First-principles data

HSE06 on r2SCAN geometries run on amorphous InGaZnO4 (cooled at 3 K/ps), O atom (bonded to 1 In, 2 Ga and 1 Zn; 2.93 Å from the defect) at an O vacancy holding one H (charge -1; as H on metal; the missing O was bonded to 3 In; nearest metals In at 1.9 Å, In at 1.9 Å, In at 2.0 Å, Zn at 2.9 Å and Ga at 3.5 Å) (remark: such values missed their lab check; a learned potential made the glass; metals trap two of the electrons, and in HSE06 such forms are almost never as stable as charge +1; includes a lasting rearrangement of the glass) finished: oxygen-17 quadrupolar coupling C_Q = 3.48 MHz
CCSD(T)//PBE0-D3(BJ) run on gas-phase reaction ScCp2Me → ScCp2 + Me (remark: not checked against measurements) finished: bond-breaking enthalpy at 298 K = 268.7 kJ mol⁻¹
r2SCAN+rVV10 run on ZnF2 surface with (110) orientation, ligand transfer F* + SiCl4 → Cl* + SiFCl3, which hands Cl to a top Zn atom (originally bonded to 5 F), 1.65 nm^2 surface supercell finished: chlorine-zinc distance in the transition-state geometry, for the bond that forms = 2.46 Å, silicon-fluorine distance in the transition-state geometry, for the bond that forms = 2.07 Å, Si-Cl separation at the saddle point (bond broken in the reaction) = 2.17 Å, lower bound on the imaginary frequency of the first-order saddle point = 107 cm^-1
LDA run on wurtzite AlN co-doped with Zn (6.25% of cation sites) and Mo (2.08% of cation sites), stress-free, one Al44Zn3MoN48 SQS, homogeneous ferroelectric reversal along the path through the layered-hexagonal nonpolar reference (remark: not checked against measurements) finished: activation barrier for ferroelectric switching = 174.9 meV per formula unit, ΔE between final and initial polarization states, E_final − E_initial, with dopants kept on their original sites = -5.1 meV per formula unit, c-axis spontaneous polarization, half the polarization change on switching = 134.3 μC/cm²
r2SCAN with a full core hole run on amorphous In2O3, O atom (of those within 4 Å) whose 1s level changes most at an O vacancy (charge +2) (remark: such values missed their lab check; a learned potential made the glass; some sites aren't minima in HSE06; some sites include a lasting rearrangement of the glass) finished: O K-edge XAS center-of-mass shift vs. the same atom with no defect (avg. of 16 sites) = -0.08 eV, O K-edge XANES centroid shift vs. the same atom without the defect (min of 16 sites) = -0.52 eV, O K-edge XANES centroid shift vs. the same atom without the defect (max of 16 sites) = 0.34 eV, standard deviation (1σ) of the O K-edge absorption centroid shift over 16 sites = 0.25 eV, shift of the centroid of the O K-edge absorption (relative to the same atom without the defect, mean over the 9 sites where it's bonded to 3 In) = -0.05 eV, shift of the centroid of the O K-edge absorption (relative to the same atom without the defect, mean over the 7 sites where it's bonded to 4 In) = -0.13 eV
r2SCAN on r2SCAN+rVV10 geometries run on α-cristobalite SiO2 (101) with silanol number αOH = 4.9 nm⁻² (single silanols), C atom (in C10H23MoN3; bonded to 3 H and C; one of 6 alike) of the adsorbed product of the step O-Mo(NtBu)2(NMe2)* + O → O-Mo(NtBu)2(NMeCH2)* + OH (earlier: Mo(NtBu)2(NMe2)2 binds at O-H and loses NMe2 as HNMe2), 0.61 nm⁻² coverage (remark: the product may have lower forms) finished: C Bader charge (ground state) = 0.01 e, C Bader charge (core-hole state, incl. hole charge) = -1.09 e, Bader electrons gained by the adsorbate upon core-hole creation (overestimates the charge transfer) = 0.07, highest minus lowest initial-state C 1s core-level shift (CLS) among like atoms = 0.39 eV
DD-PBE0 on HSE06 geometries run on diamond cubic Si (space group Fd-3m), Al-Al pair (Al_{Si}–Al_{Si}), q = -1, S = 1/2, approximately D3d symmetry finished: net spin magnetization summed over all Al sites = 0.52 electrons, net spin magnetization summed over all Si sites = 0.48 electrons
DD-r2SCAN run on zincblende InP, O substitutional on P (O_{P}), M_tot = 0 μ_B at q = +1, M_tot = 1 μ_B at q = 0 (remark: such values missed their lab check) finished: reorganisation energy λ for q = +1, starting at the q = 0 equilibrium geometry = 0.12 eV, Huang–Rhys factor S for relaxation in charge state +1 from the geometry of charge state 0 = 5.2, effective phonon energy ħΩ in charge state +1, along the +1/0 configuration coordinate = 20 meV, reorganisation energy λ for q = 0, starting at the q = +1 equilibrium geometry = 0.12 eV, Huang–Rhys factor S for relaxation in charge state 0 from the geometry of charge state +1 = 5.0, effective phonon energy ħΩ in charge state 0, along the +1/0 configuration coordinate = 21 meV
PBEsol + Boltzmann transport with a constant mean free path run on CsHg (space group P-1), r2SCAN-optimized geometry with lattice parameters a < b < c (remark: not checked against measurements) finished: orbital MR (B ⊥ I, Bλ = 100 T nm, three-axis average) = 2.8 %, orbital MR (B ⊥ I, Bλ = 1000 T nm, three-axis average) = 61 %, ordinary (orbital) longitudinal magnetoresistance averaged over three axes at a field–mean-free-path product of 100 T nm = 1.6 %, ordinary (orbital) longitudinal magnetoresistance averaged over three axes at a field–mean-free-path product of 1000 T nm = 28 %
PBEsol run on Re2Al (space group I4/mmm), off-center N on Re's site (remark: not checked against measurements) finished: E_f − E_f,min for N sites, Re-rich limit bounded by zero native defect formation energy = 1.89 eV, E_f − E_f,min for N sites, Al-rich limit bounded by zero native defect formation energy = 0.96 eV, formation energy relative to the most stable N site, at the midpoint of the chemical potential range = 1.43 eV
r2SCAN+rVV10 run on a 2-atom Rh cluster on bare Ge(100), with buckled dimers (p(2×2)), lowest form found, including any reaction with the surface (remark: this method missed its lab check; may include a change of the surface itself; an atom lies within the surface; it reacts with the surface, and a lower structure may well be missing) finished: E/atom above the bulk metal = 0.36 eV, mean adsorption energy per atom relative to free atoms (positive = exothermic) = 5.43 eV
rev-vdW-DF2//r2SCAN+rVV10 run on Mo(110) (clean surface), reaction MoO2Cl2 → MoOCl2* + O* at a full inhibitor layer of methanesulfonic acid (bound by MeSO3H → CH3SO3* + ½ H2; 5.9 per nm²), simulation cell cross-section 1.54 nm² (remark: not checked against measurements; includes a rearrangement of the surface; the inhibitors move aside, over an unknown barrier) finished: reaction energy from the separated reactants to the adsorbed products = -0.53 eV
RPBE//r2SCAN+rVV10 run on hydroxylated (001) surface of anatase TiO2, bearing 4.7 terminal OH groups per square nanometre, reaction O-TiCl3* + H2O → O-TiCl2(OH)* + HCl (co-reactant's ligand exchange; following O-H* + TiCl4 → O-TiCl3* + HCl; the grafted Ti is bonded to one O and one OH of the surface), periodic surface cell, 1.28 nm² (remark: not checked against measurements; other bonds change too) finished: energy of the separated products relative to the separated reactants = -0.05 eV
rev-vdW-DF2 with spin-orbit coupling run on antiparallel SnS2/H-MoTe2 heterobilayer with AbA BaC stacking (SnS2 on top), stacking sequence read from the bottom up, capital letters denote anions, lattice-matched by strain (remark: not checked against measurements; rough, as the gap is nearly or fully closed) finished: calculated band-gap energy = 0.02 eV
r2SCAN-D4//ωB97X-D3(BJ) run on gaseous Hf(NH2)(NMe2)3, name: amidotris(dimethylamido)hafnium (remark: not checked against measurements) finished: vertical ionization potential = 7.01 eV, adiabatic ionization energy (AIE) = 6.62 eV
HSE06 run on zincblende BP, Co substitutional on B (Co_{B}), chemical potentials referenced to the elemental phases (remark: a hybrid suits this metal reservoir poorly; not checked against measurements) finished: energy of defect formation with the Fermi level at the gap centre = 2.96 eV, preferred defect charge q with the electron chemical potential at mid-gap = 0.00 e, E_form at the VBM (q = +1) = 2.42 eV, E_form at the VBM (q = 0) = 2.96 eV, E_form at the VBM (q = -1) = 4.01 eV